crystal & space group & case & theory & remark & result \\
\hline
gaseous C2F5CH=CH2 & - & name: 3,3,4,4,4-pentafluoro-1-butene & ωB97M-V//ωB97X-D3(BJ) & not checked against measurements; the ion is at best metastable; a dipole-bound anion wouldn't show in this basis & adiabatic EA (large bond elongation in the anion) -0.18 eV \\
WF₆ bound to hydroxylated α-Al₂O₃(0001), areal density of bridging OH 15.3/nm² & - & 0.73 intact molecules per nm² & RPA@PBEsol//r²SCAN+rVV10 & not checked against measurements; a bond of the surface opens & adsorption energy (negative if bound) -0.50 eV \\
dissociation step *CHCHC → *CHC + *CH on the (110) facet of Mo & - & - & harmonic transition-state theory on rev-vdW-DF2 & this method missed its lab check on barriers & log10 of the rate constant of the forward reaction in s⁻¹ at 200 °C 9.2; log10 of the rate constant of the forward reaction in s⁻¹ at 300 °C 9.9; log10 of the rate constant of the forward reaction in s⁻¹ at 400 °C 10.3; log10(k_rev/s⁻¹) at 300 °C, per site at unit coverages 1.4 \\
zinc-blende GaP & F-43m & Si on P's site & DD-RSH-CAM & this method missed its lab check on levels & ZPL energy for electron capture by the 0 charge state 1.88 eV; relaxation energy for electron capture in charge state 0 0.20 eV; mean phonon energy Eph for capture of an electron by the 0 charge state 37 meV; Huang–Rhys factor S (lower bound, electron capture, q = 0) 5.4; classical energy barrier to non-radiative electron capture by the defect in charge state 0 3.56 eV; emission peak energy for radiative electron capture in charge state 0 1.68 eV \\
monoanion [WO₂(C₃H₂O₄)(OH)(H₂O)]⁻ in water solution & - & distorted octahedral, singlet, ligand bound by 2 carboxyl O; ligand, in any protonation state: malonate & B3LYP-D4/C-PCM with no outer waters & - & distance from the most positive H to its bonded O atom 0.971 angstrom; ZPVE 258.5 kJ mol⁻¹; co-ordination number of the tungsten centre 6 \\
substitutional nitrogen impurity (N_O) in amorphous In-Ga-Zn-O of composition In:Ga:Zn = 3:1:1 & - & O site, d(O–Zn) = 1.96, 2.06, 2.14 Å and d(O–In) = 2.08 Å in the defect-free cell & HISS & a learned potential made the glass; not checked against measurements, and a related check on crystals missed; a single hole may be bound too weakly; one site in one model & (+/0) defect level below the bottom of the conduction band 1.05 eV; (0/-) defect level below the bottom of the conduction band 0.32 eV; (+/0) defect level above the top of the valence band 2.25 eV; (0/-) defect level above the top of the valence band 2.98 eV \\
clean c(4×4)α-reconstructed GaAs(001) surface & - & neutral Sb atom on As's site, surface supercell of 1.28 nm² & HSE06-D3(BJ)//r²SCAN+rVV10 & r2SCAN+rVV10 missed its lab check & segregation energy from the eighth atomic layer to the top atomic layer (negative if favourable) -0.65 eV; segregation energy from the eighth atomic layer to the second atomic layer (a fourfold site) (negative if favourable) -0.07 eV; segregation energy from the eighth atomic layer to the second atomic layer (a fourfold site next to two anions) (negative if favourable) -0.40 eV; segregation energy from the eighth atomic layer to the second atomic layer (a threefold site) (negative if favourable) -0.32 eV; segregation energy from the eighth atomic layer to the second atomic layer (a threefold site next to one anion) (negative if favourable) -0.47 eV; segregation energy from the eighth atomic layer to the fourth atomic layer (negative if favourable) -0.12 eV \\
Ir & Fm-3m & free-standing 1.11 nm thick (111) film, 5 atomic layers, with 7.8 Cl atoms/nm² adsorbed in an ordered layer on the top face & r2SCAN & - & DOS at EF per conductor atom 1.11 states/(eV atom) \\